DFT results

According to OFR2, a neutral Ta-on-Na antisite in NaBi2TaO6 (R3) (40-atom cell, from the pure elements) (remark: doubtful: it includes the strain energy of another functional's geometry) has a formation enthalpy of 1.70 eV.
According to PBEsol, a neutral In-on-Mg antisite in Mg4In4Sn intermetallic (I4/mmm, no. 139) (27-atom supercell, referenced to the pure elements) has a formation enthalpy of 0.23 eV.
At the r2SCAN level, a neutral O interstitial in La2YLuO6 (R3) (30-atom cell, from the pure elements) shows a formation enthalpy of 0.39 eV.
According to HSE06, a neutral Ir-on-Co antisite (next to 12 Co) in IrCo7 (Fm-3m) (32-atom cell, Ir-rich) (remark: doubtful: it includes the strain energy of another functional's geometry) has a formation enthalpy of 0.32 eV.
According to PBEsol, a neutral Si vacancy (site 3 of 3) in vanadium nickel silicide (VNi2Si3) (P-4m2, no. 115) (24-atom supercell, referenced to the pure elements) has a formation enthalpy of 2.52 eV.
At the HSE06+D3(BJ) level, the neutral I self-interstitial in I (Cmcm, no. 63) (32-atom supercell, referenced to the pure elements) (remark: doubtful: it includes the strain energy of another functional's geometry) shows a formation enthalpy of 1.44 eV.
According to r2SCAN+rVV10, a neutral Bi vacancy in Sc2Cu2Bi intermetallic (P4/mbm, no. 127) (30-atom supercell, referenced to the pure elements) has a formation enthalpy of 2.82 eV.
At the PBEsol level, a neutral Ga vacancy (next to 3 As and 1 P) in Al3Ga3PAs5 (Pmm2, no. 25) (24-atom supercell, referenced to the pure elements) (remark: doubtful) shows a formation enthalpy of 3.63 eV.
According to BEEF-vdW, a neutral Ga vacancy (3-fold site) in strontium gallium nitride (Sr6Ga5N) (R-3c, no. 167) (24-atom supercell, referenced to the pure elements) (remark: doubtful: it includes the strain energy of another functional's geometry) has a formation enthalpy of 1.40 eV.
At the PBEsol level, a neutral F interstitial in strontium hafnium titanium oxide (Sr2HfTiO6) (C2/m, no. 12) (30-atom supercell, referenced to the pure elements) shows a formation enthalpy of -0.21 eV.
According to r2SCAN, the neutral Al self-interstitial in AlGa6As4Sb3 (P1, no. 1) (28-atom supercell, referenced to the pure elements) (remark: doubtful) has a formation enthalpy of 3.04 eV.
According to PET-MAD-S 1.6 (machine-learned potential), a neutral Al vacancy (next to 5 Al, 5 Cu and 2 Ir) in MoIr4Cu3Al4 intermetallic (C2, no. 5) (36-atom supercell, referenced to the pure elements) has a formation enthalpy of 1.64 eV.
At the MACE-MPA-0+D3(BJ) (machine-learned potential) level, a neutral Sc vacancy (site 2 of 2) in yttrium scandium aluminum nitride (YSc4AlN6) (P2/m, no. 10) (24-atom supercell, referenced to the pure elements) shows a formation enthalpy of 8.35 eV.
According to LDA, a neutral Al vacancy (site 2 of 4) in GaAl2N2P (P1) (24-atom cell, from the pure elements) (remark: doubtful: it includes the strain energy of another functional's geometry) has a formation enthalpy of 3.56 eV.
According to r2SCAN+rVV10, a neutral Tl vacancy in thallium gold sulfide (Tl2Au4S3) (Pmmn, no. 59) (36-atom supercell, referenced to the pure elements) has a formation enthalpy of 1.82 eV.
According to HSE06+D3(BJ), a neutral S vacancy (site 5 of 6) in Mo3TiS6Te2 (P1, no. 1) (24-atom supercell, referenced to the pure elements) (remark: doubtful: it includes the strain energy of another functional's geometry) has a formation enthalpy of 4.20 eV.
According to PET-OMat-S (machine-learned potential), a neutral H interstitial in CsRb2Ag3Bi2 intermetallic (R-3m, no. 166) (32-atom supercell, referenced to the pure elements) has a formation enthalpy of 0.74 eV.
According to r2SCAN, the neutral P self-interstitial in GaIn7P4As4 (R3m, no. 160) (48-atom supercell, referenced to the pure elements) has a formation enthalpy of 2.60 eV.
According to SevenNet-l3i5 (machine-learned potential), a neutral S vacancy (site 2 of 3) in Zn2SSe (Pm, no. 6) (24-atom supercell, referenced to the pure elements) has a formation enthalpy of 3.78 eV.
According to optB88-vdW, a neutral Rh vacancy (4-fold site) in Rh6SrSbAs3 (P-6m2, no. 187) (33-atom supercell, referenced to the pure elements) (remark: doubtful: it includes the strain energy of another functional's geometry) has a formation enthalpy of -0.15 eV.
At the SevenNet-l3i5 (machine-learned potential) level, a neutral Te vacancy (site 2 of 3) in W2V2S5Te3 (P3m1) (36-atom cell, from the pure elements) (remark: doubtful: it includes the strain energy of another functional's geometry) shows a formation enthalpy of 1.23 eV.
According to PBEsol, a neutral Ir vacancy (site 2 of 4) in V2Ir9Ni intermetallic (P4/mmm, no. 123) (48-atom supercell, referenced to the pure elements) has a formation enthalpy of 3.14 eV.
According to r2SCAN+rVV10, a neutral Co vacancy (site 3 of 3) in lanthanum cobalt nickel silicide (La2Co3NiSi4) (P-4m2, no. 115) (30-atom supercell, referenced to the pure elements) (remark: doubtful: it includes the strain energy of another functional's geometry) has a formation enthalpy of 1.52 eV.
According to MS0, a neutral S vacancy (site 3 of 4) in tantalum niobium tungsten sulfide (TaNb2WS8) (P-6m2, no. 187) (48-atom supercell, referenced to the pure elements) (remark: doubtful: it includes the strain energy of another functional's geometry) has a formation enthalpy of 2.08 eV.
At the optB88-vdW level, a neutral Se-on-S antisite (site 1 of 2) in Pb6S2Se3Te (P3m1, no. 156) (36-atom supercell, referenced to the pure elements) (remark: doubtful: it includes the strain energy of another functional's geometry) shows a formation enthalpy of 0.36 eV.
At the PET-OMat-S+D3(BJ) (machine-learned potential) level, a neutral In-on-Se antisite (next to 3 In) in GaInSSe (R3m, no. 160) (32-atom supercell, referenced to the pure elements) shows a formation enthalpy of 2.22 eV.
According to HSE06, a neutral Zr vacancy (next to 1 N) in Nb2Zr2CN (P4mm, no. 99) (24-atom supercell, referenced to the pure elements) (remark: doubtful: it includes the strain energy of another functional's geometry) has a formation enthalpy of 3.26 eV.
At the r2SCAN+SOC level, a neutral Au vacancy in Ti4AuC2Sb (P-6m2) (32-atom cell, from the pure elements) shows a formation enthalpy of 1.80 eV.
According to PBEsol, a neutral Co interstitial in Co9B2Ge4 (I-42m) (30-atom cell, from the pure elements) has a formation enthalpy of 1.14 eV.
According to r2SCAN, a neutral Si vacancy in magnesium lanthanum nickel silicide (MgLaNi2Si2) (P-3m1, no. 164) (24-atom supercell, referenced to the pure elements) has a formation enthalpy of 2.10 eV.
At the WC level, a neutral Te vacancy (site 2 of 2) in Zn4SeTe3 (Pmm2) (32-atom cell, from the pure elements) (remark: doubtful: it includes the strain energy of another functional's geometry) shows a formation enthalpy of 3.18 eV.
At the MACE-MPA-0 (machine-learned potential) level, a neutral Pd vacancy in antiperovskite PdCo3N (40-atom supercell, referenced to the pure elements) shows a formation enthalpy of 1.54 eV.